Calculated properties

compound  space group  system  method  surface energy per unit area [J m-2]
orthorhombic GdMnAl4  Pmma, No. 51  (101) slab  r2SCAN  1.47
orthorhombic Ti4BN2  Cmcm, No. 63  (131) slab  r2SCAN  2.41
rhombohedral ScNi6Ge4  R-3m, No. 166  (01-12) slab  r2SCAN  1.30
orthorhombic La2Ga4O9  Pbam, No. 55  (201) slab  r2SCAN  0.83
delafossite CoPtO2  -  (01-12) slab, nonmagnetic calculation  r2SCAN  1.58
rhombohedral CrSi15N32  R-3, No. 148  (0001) slab  r2SCAN  3.73
Zr4PbC2  Cmcm  (011) surface  r2SCAN+rVV10  2.00
cubic Re2FeSn  F-43m, No. 216  (100) slab  r2SCAN  1.26